Relaxed structures from a DFT study of C2H5 adsorbed on Rh(111) precovered with 3.0 PF3 per nm²

They can include metastable forms and reference structures, such as a clean host or a free molecule. Learned potentials proposed many of the starting structures, and made any amorphous part.

A slab (C2F9H5P3Rh64), relaxed in rev-vdW-DF2 with the first 32 atoms held:
83
Lattice="10.7803 0 0 -5.3901 9.336 0 0 0 22.5" pbc="T T F"
Rh 0 1.556 6
Rh 2.695 1.556 6
Rh 5.39 1.556 6
Rh 8.085 1.556 6
Rh -1.347 3.89 6
Rh 1.347 3.89 6
Rh 4.043 3.89 6
Rh 6.738 3.89 6
Rh -2.695 6.224 6
Rh 0 6.224 6
Rh 2.695 6.224 6
Rh 5.39 6.224 6
Rh -4.043 8.558 6
Rh -1.348 8.558 6
Rh 1.348 8.558 6
Rh 4.043 8.558 6
Rh 1.347 0.778 8.2
Rh 4.043 0.778 8.2
Rh 6.738 0.778 8.2
Rh 9.433 0.778 8.2
Rh 0 3.112 8.2
Rh 2.695 3.112 8.2
Rh 5.39 3.112 8.2
Rh 8.085 3.112 8.2
Rh -1.347 5.446 8.2
Rh 1.347 5.446 8.2
Rh 4.043 5.446 8.2
Rh 6.738 5.446 8.2
Rh -2.695 7.78 8.2
Rh 0 7.78 8.2
Rh 2.695 7.78 8.2
Rh 5.39 7.78 8.2
Rh 2.692 0.003 10.356
Rh 5.386 0.003 10.373
Rh 8.081 0.002 10.359
Rh 10.775 0.005 10.379
Rh -1.351 2.34 10.384
Rh 1.339 2.337 10.379
Rh 4.039 2.337 10.378
Rh 6.732 2.334 10.372
Rh -0.005 4.671 10.357
Rh 2.687 4.674 10.38
Rh 5.386 4.669 10.358
Rh 8.081 4.672 10.383
Rh -1.352 7 10.377
Rh 1.34 7.003 10.381
Rh 4.036 7.003 10.38
Rh 6.732 7.006 10.38
Rh 2.695 1.56 12.524
Rh 8.061 1.556 12.523
Rh -1.355 3.895 12.529
Rh 1.331 3.901 12.524
Rh 4.037 3.889 12.519
Rh 6.715 3.887 12.527
Rh -0.013 6.227 12.527
Rh 5.378 6.228 12.524
Rh -4.049 8.563 12.524
Rh -1.356 8.576 12.515
Rh 1.334 8.577 12.528
Rh 4.029 8.567 12.522
Rh -0.009 1.56 12.712
Rh 5.38 1.563 12.662
Rh -2.703 6.229 12.709
Rh 2.684 6.23 12.71
P 0.053 1.544 14.844
C 5.21 1.552 14.756
P 2.678 6.233 14.843
P -2.688 6.27 14.842
H 5.5 0.529 15.045
H 4.134 1.683 14.969
H 5.784 3.626 15.134
H 7.129 2.453 15.28
C 6.052 2.602 15.45
F 0.879 0.428 15.6
F 0.638 2.79 15.621
F 3.296 5.008 15.63
F -2.031 5.075 15.641
F 1.308 6.309 15.627
F 6.727 6.317 15.636
F -1.965 7.449 15.605
F 3.428 7.38 15.629
F 9.495 1.398 15.672
H 5.885 2.558 16.544

A slab (C2F9H5P3Rh64), relaxed in rev-vdW-DF2 with the first 32 atoms held:
83
Lattice="10.7803 0 0 -5.3901 9.336 0 0 0 22.5" pbc="T T F"
Rh 0 1.556 6
Rh 2.695 1.556 6
Rh 5.39 1.556 6
Rh 8.085 1.556 6
Rh -1.347 3.89 6
Rh 1.347 3.89 6
Rh 4.043 3.89 6
Rh 6.738 3.89 6
Rh -2.695 6.224 6
Rh 0 6.224 6
Rh 2.695 6.224 6
Rh 5.39 6.224 6
Rh -4.043 8.558 6
Rh -1.348 8.558 6
Rh 1.348 8.558 6
Rh 4.043 8.558 6
Rh 1.347 0.778 8.2
Rh 4.043 0.778 8.2
Rh 6.738 0.778 8.2
Rh 9.433 0.778 8.2
Rh 0 3.112 8.2
Rh 2.695 3.112 8.2
Rh 5.39 3.112 8.2
Rh 8.085 3.112 8.2
Rh -1.347 5.446 8.2
Rh 1.347 5.446 8.2
Rh 4.043 5.446 8.2
Rh 6.738 5.446 8.2
Rh -2.695 7.78 8.2
Rh 0 7.78 8.2
Rh 2.695 7.78 8.2
Rh 5.39 7.78 8.2
Rh 2.685 0.005 10.361
Rh 5.388 0.008 10.373
Rh 1.344 2.343 10.38
Rh 4.044 2.333 10.373
Rh 6.729 2.33 10.371
Rh 9.423 2.341 10.363
Rh -2.696 4.676 10.378
Rh 0 4.667 10.376
Rh 2.685 4.667 10.379
Rh 5.38 4.673 10.362
Rh -4.042 7.001 10.375
Rh -1.354 6.996 10.375
Rh 1.337 7.006 10.362
Rh 4.04 7.01 10.379
Rh 2.695 9.335 10.374
Rh 5.382 9.334 10.378
Rh 2.689 1.549 12.524
Rh -0.015 1.563 12.52
Rh 8.069 1.573 12.52
Rh -1.365 3.88 12.526
Rh 4.045 3.899 12.521
Rh 6.72 3.887 12.519
Rh -0.004 6.244 12.527
Rh 2.679 6.229 12.52
Rh 5.371 6.217 12.523
Rh -4.043 8.578 12.525
Rh -1.356 8.575 12.512
Rh 1.323 8.561 12.524
Rh 5.378 1.565 12.665
Rh 1.336 3.895 12.715
Rh -2.706 6.23 12.713
Rh 4.029 8.563 12.706
C 5.292 1.483 14.764
P 1.337 3.917 14.849
P -2.709 6.242 14.846
P 4.022 8.59 14.84
H 5.791 0.534 15.017
H 4.221 1.394 15.006
H 7.008 2.755 15.222
H 5.438 3.617 15.214
C 5.935 2.664 15.46
F 8.42 0.212 15.616
F 0.37 2.956 15.645
F 2.663 3.565 15.637
F -2.048 5.043 15.636
F 0.995 5.25 15.624
F 6.7 6.259 15.632
F 3.691 7.268 15.638
F -2.006 7.418 15.631
F 5.334 8.987 15.624
H 5.86 2.538 16.558

A slab (C2F9H5P3Rh64), relaxed in rev-vdW-DF2 with the first 32 atoms held:
83
Lattice="10.7803 0 0 -5.3901 9.336 0 0 0 22.5" pbc="T T F"
Rh 0 1.556 6
Rh 2.695 1.556 6
Rh 5.39 1.556 6
Rh 8.085 1.556 6
Rh -1.347 3.89 6
Rh 1.347 3.89 6
Rh 4.043 3.89 6
Rh 6.738 3.89 6
Rh -2.695 6.224 6
Rh 0 6.224 6
Rh 2.695 6.224 6
Rh 5.39 6.224 6
Rh -4.043 8.558 6
Rh -1.348 8.558 6
Rh 1.348 8.558 6
Rh 4.043 8.558 6
Rh 1.347 0.778 8.2
Rh 4.043 0.778 8.2
Rh 6.738 0.778 8.2
Rh 9.433 0.778 8.2
Rh 0 3.112 8.2
Rh 2.695 3.112 8.2
Rh 5.39 3.112 8.2
Rh 8.085 3.112 8.2
Rh -1.347 5.446 8.2
Rh 1.347 5.446 8.2
Rh 4.043 5.446 8.2
Rh 6.738 5.446 8.2
Rh -2.695 7.78 8.2
Rh 0 7.78 8.2
Rh 2.695 7.78 8.2
Rh 5.39 7.78 8.2
Rh 5.383 0.002 10.379
Rh 8.079 -0.001 10.379
Rh 10.775 0.003 10.38
Rh 1.344 2.336 10.356
Rh 4.038 2.338 10.372
Rh 6.735 2.335 10.357
Rh 9.428 2.338 10.379
Rh -2.7 4.675 10.38
Rh -0.008 4.671 10.382
Rh 2.691 4.671 10.378
Rh 5.384 4.667 10.373
Rh -4.046 7.006 10.383
Rh -1.351 7.004 10.358
Rh 1.341 7.008 10.383
Rh 4.04 7.003 10.36
Rh -2.7 9.334 10.377
Rh -0.006 1.562 12.525
Rh 2.686 1.575 12.517
Rh 5.378 1.574 12.524
Rh 8.072 1.565 12.52
Rh 1.351 3.893 12.526
Rh 6.718 3.89 12.519
Rh -2.7 6.229 12.529
Rh -0.014 6.233 12.526
Rh 2.694 6.218 12.524
Rh 5.373 6.219 12.527
Rh -1.36 8.56 12.527
Rh 4.032 8.561 12.525
Rh -1.355 3.894 12.71
Rh 4.037 3.895 12.666
Rh -4.05 8.563 12.71
Rh 1.338 8.562 12.71
C 4.033 3.795 14.763
P -1.375 3.886 14.843
P -4.042 8.61 14.843
P 1.286 8.632 14.842
H 4.67 2.926 15.003
H 2.993 3.549 15.034
H 5.547 5.321 15.152
H 3.862 5.918 15.248
C 4.517 5.056 15.448
F 7.567 0.347 15.615
F 2.006 0.49 15.605
F -0.654 2.721 15.63
F 8.029 3.837 15.619
F -0.736 5.094 15.636
F -3.324 7.452 15.645
F 5.371 8.585 15.634
F -0.074 8.928 15.591
F 1.702 7.357 15.678
H 4.533 4.909 16.546

A slab (C2F9H5P3Rh64), relaxed in rev-vdW-DF2 with the first 32 atoms held:
83
Lattice="10.7803 0 0 -5.3901 9.336 0 0 0 22.5" pbc="T T F"
Rh 0 1.556 6
Rh 2.695 1.556 6
Rh 5.39 1.556 6
Rh 8.085 1.556 6
Rh -1.347 3.89 6
Rh 1.347 3.89 6
Rh 4.043 3.89 6
Rh 6.738 3.89 6
Rh -2.695 6.224 6
Rh 0 6.224 6
Rh 2.695 6.224 6
Rh 5.39 6.224 6
Rh -4.043 8.558 6
Rh -1.348 8.558 6
Rh 1.348 8.558 6
Rh 4.043 8.558 6
Rh 1.347 0.778 8.2
Rh 4.043 0.778 8.2
Rh 6.738 0.778 8.2
Rh 9.433 0.778 8.2
Rh 0 3.112 8.2
Rh 2.695 3.112 8.2
Rh 5.39 3.112 8.2
Rh 8.085 3.112 8.2
Rh -1.347 5.446 8.2
Rh 1.347 5.446 8.2
Rh 4.043 5.446 8.2
Rh 6.738 5.446 8.2
Rh -2.695 7.78 8.2
Rh 0 7.78 8.2
Rh 2.695 7.78 8.2
Rh 5.39 7.78 8.2
Rh 2.69 -0.001 10.377
Rh 5.382 0 10.379
Rh 8.078 0.001 10.38
Rh 10.774 0.002 10.38
Rh -1.351 2.339 10.379
Rh 1.344 2.336 10.355
Rh 4.039 2.337 10.372
Rh 6.735 2.336 10.357
Rh -0.009 4.673 10.38
Rh 2.691 4.669 10.376
Rh 5.384 4.669 10.375
Rh 8.079 4.673 10.382
Rh -4.044 7.008 10.382
Rh -1.353 7.004 10.358
Rh 1.343 7.007 10.384
Rh 4.038 7.003 10.36
Rh -0.008 1.563 12.524
Rh 2.685 1.574 12.521
Rh 5.377 1.575 12.519
Rh 8.071 1.563 12.52
Rh 1.347 3.89 12.518
Rh 6.715 3.893 12.528
Rh -2.703 6.232 12.528
Rh -0.017 6.23 12.526
Rh 2.691 6.218 12.53
Rh 5.37 6.22 12.522
Rh -1.355 8.56 12.527
Rh 4.035 8.56 12.524
Rh -1.357 3.894 12.71
Rh 4.034 3.895 12.666
Rh -4.049 8.562 12.709
Rh 1.338 8.563 12.711
C 3.989 3.799 14.762
P -1.356 3.888 14.843
P -4.019 8.629 14.842
P 1.31 8.615 14.843
H 3.348 2.93 14.994
H 5.025 3.554 15.048
H 2.471 5.329 15.119
H 4.157 5.921 15.254
C 3.495 5.061 15.438
F 0.48 0.347 15.612
F 6.042 0.499 15.601
F 8.703 2.72 15.626
F 0.017 3.843 15.626
F -2.003 5.093 15.633
F 0.584 7.461 15.643
F 2.674 8.588 15.642
F -2.663 8.92 15.599
F 6.334 7.355 15.673
H 3.451 4.913 16.535

A slab (C2F9H5P3Rh64), relaxed in rev-vdW-DF2 with the first 32 atoms held:
83
Lattice="10.7803 0 0 -5.3901 9.336 0 0 0 22.5" pbc="T T F"
Rh 0 1.556 6
Rh 2.695 1.556 6
Rh 5.39 1.556 6
Rh 8.085 1.556 6
Rh -1.347 3.89 6
Rh 1.347 3.89 6
Rh 4.043 3.89 6
Rh 6.738 3.89 6
Rh -2.695 6.224 6
Rh 0 6.224 6
Rh 2.695 6.224 6
Rh 5.39 6.224 6
Rh -4.043 8.558 6
Rh -1.348 8.558 6
Rh 1.348 8.558 6
Rh 4.043 8.558 6
Rh 1.347 0.778 8.2
Rh 4.043 0.778 8.2
Rh 6.738 0.778 8.2
Rh 9.433 0.778 8.2
Rh 0 3.112 8.2
Rh 2.695 3.112 8.2
Rh 5.39 3.112 8.2
Rh 8.085 3.112 8.2
Rh -1.347 5.446 8.2
Rh 1.347 5.446 8.2
Rh 4.043 5.446 8.2
Rh 6.738 5.446 8.2
Rh -2.695 7.78 8.2
Rh 0 7.78 8.2
Rh 2.695 7.78 8.2
Rh 5.39 7.78 8.2
Rh 0.005 0 10.371
Rh 2.691 0.002 10.391
Rh 5.378 0.003 10.355
Rh 8.085 0.008 10.387
Rh 1.34 2.329 10.384
Rh 4.031 2.33 10.374
Rh 6.724 2.333 10.368
Rh 9.426 2.329 10.381
Rh -0.003 4.667 10.376
Rh 2.685 4.67 10.358
Rh 5.382 4.676 10.383
Rh 8.083 4.669 10.353
Rh -4.038 7.02 10.367
Rh -1.347 7.008 10.372
Rh 1.333 7.005 10.378
Rh 4.032 7.007 10.369
Rh -0.017 1.565 12.527
Rh 5.372 1.554 12.525
Rh -1.357 3.892 12.52
Rh 1.347 3.889 12.525
Rh 4.033 3.906 12.52
Rh 6.72 3.904 12.514
Rh -2.678 6.2 12.507
Rh 2.691 6.216 12.52
Rh -1.359 8.553 12.524
Rh 1.321 8.566 12.52
Rh 3.998 8.57 12.528
Rh 5.404 6.218 12.576
Rh -4.09 8.514 12.635
Rh 2.679 1.546 12.699
Rh 8.058 1.574 12.709
Rh 0.001 6.221 12.707
H 5.733 6.396 14.409
C 6.04 7.524 14.414
H 4.017 8.346 14.722
P 2.777 1.61 14.828
P 7.904 1.786 14.826
P -0.012 6.174 14.838
H -3.764 7.455 14.927
C 5 8.252 15.247
F 6.987 2.9 15.477
H 5.33 9.26 15.525
F 3.238 0.325 15.631
F 3.719 2.647 15.56
F 0.242 4.814 15.6
F -1.313 6.605 15.632
F 1.018 7.056 15.648
F 7.381 0.572 15.693
F 1.47 1.904 15.669
F 9.205 2.091 15.67
H 4.768 7.688 16.169
